First-principles data

| Formula | System | Theory | Remark | E_seg vs. the same defect in bulk Si (negative = bound) [eV] |
|---|---|---|---|---|
| diffusion of the B interstitial or interstitialcy along the Σ5 (210)[001] symmetric tilt grain boundary in diamond-cubic Si | charge 0 | HSE06 hybrid DFT | not checked against measurements | -1.19 |